Simulation summary

* Ge₂SbAlTe₅ in P3m1, at 1 GPa: rev-vdW-DF2 atomic volume 28 Å³ per atom
* BaNCTeCl in P2₁/m, +2.4% biaxial strain in the (100) plane: PET-OMat-S (machine-learned potential) atomic volume 29 Å³ per atom